Calculated properties

zinc-blende GaP (space group F-43m), Cl on P's site, neutral, Cl relaxed off the site, 1e20 defects/cm³ by r2SCAN + T-matrix and Boltzmann transport (remark: this method missed its lab check; rough, as an atom is too loosely held to be harmonic) → average phonon-defect scattering rate at 0.5 THz 0.18 ns⁻¹, average phonon-defect scattering rate at 1 THz 4.9 ns⁻¹, average phonon-defect scattering rate at 1.5 THz 120 ns⁻¹, average phonon-defect scattering rate at 2 THz 160 ns⁻¹, average phonon-defect scattering rate at 3 THz 76 ns⁻¹
4H-carborundum, point defect K_C, 4H structure, defect on C_h with net charge +1 and 2 unpaired electrons, carrier scattering not included, 1e20 defects per cm³ by PBEsol (partly with r2SCAN force constants) + T-matrix and Boltzmann transport (remark: the same calculation in r2SCAN missed its lab check on dopants that give free carriers; the defect's scattering is probably a little low; leaves out scattering by the defect's spin or reorientation; from a small supercell, whose images affect the defect strongly; sensitive to a small gap between the defect's levels) → average phonon-defect scattering rate at 2 THz 2.4 ns⁻¹, average phonon-defect scattering rate at 3 THz 400 ns⁻¹, average phonon-defect scattering rate at 4 THz 58 ns⁻¹, average phonon-defect scattering rate at 6 THz 57 ns⁻¹, average phonon-defect scattering rate at 8 THz 150 ns⁻¹, average phonon-defect scattering rate at 12 THz 140 ns⁻¹
bixbyite indium sesquioxide (space group Ia-3), point defect Na_i, N_defect = 1e20 cm^-3, charge state +1, free-carrier scattering omitted by r2SCAN + T-matrix and Boltzmann transport (remark: this method missed its lab check on dopants that give free carriers; the defect's scattering is probably a little low) → average phonon-defect scattering rate at 0.5 THz 0.014 ns⁻¹, average phonon-defect scattering rate at 1 THz 0.25 ns⁻¹, average phonon-defect scattering rate at 1.5 THz 1.5 ns⁻¹, average phonon-defect scattering rate at 2 THz 5.9 ns⁻¹, average phonon-defect scattering rate at 3 THz 50 ns⁻¹, average phonon-defect scattering rate at 4 THz 66 ns⁻¹
MgO (magnesia), point defect Bi_Mg, N_defect = 1e20 cm^-3, charge state +3, free-carrier scattering omitted by PBEsol (partly with r2SCAN force constants) + T-matrix and Boltzmann transport (remark: the same calculation in r2SCAN missed its lab check on dopants that give free carriers; the defect's scattering is probably a little low) → average phonon-defect scattering rate at 2 THz 9.7 ns⁻¹, average phonon-defect scattering rate at 3 THz 160 ns⁻¹, average phonon-defect scattering rate at 4 THz 430 ns⁻¹, average phonon-defect scattering rate at 6 THz 110 ns⁻¹, average phonon-defect scattering rate at 8 THz 150 ns⁻¹, average phonon-defect scattering rate at 12 THz 260 ns⁻¹